According to r²SCAN+rVV10, a surface Pt atom (bonded to 9 Pt, and to F of the adsorbate; level with the adsorbate-free surface's top heavy atom) beside the adsorbed product of the step MoF6 → MoF5* + F* on pristine Pt(111) (θ = 0.94 nm⁻²) (remark: the program warned about the relaxation's electronic state; the product may have lower forms) has a shortest bond length Pt-Pt of 2.78 Å, a longest bond length Pt-Pt of 2.83 Å and a bond length Pt-F (to the adsorbate) of 1.95 Å.